Computed values

compound	space group	system	functional	result
FeRb2Se2O6	R-3m, No. 166	-	r²SCAN	maximum local spin moment 3.599 μ_B
PbCs2Cl2Br2	I4/mmm, No. 139	(100) surface, film thickness 11.2 Å	HISS	E_vac − E_VBM 6.32 eV